First-principles data

Q: What does PET-OMat-S+D3(BJ) (machine-learned potential) give for stibnite antimony sulfide (+3% biaxial strain in the (001) plane) (remark: without LO-TO splitting)?
A: The highest-frequency Γ mode without LO–TO splitting is 320 cm-1.

Q: What does MS2 give for TiNbSiC (#187)?
A: The D(E) averaged from about 0.2 eV below to about 0.2 eV above EF is 0.517 states/eV per atom.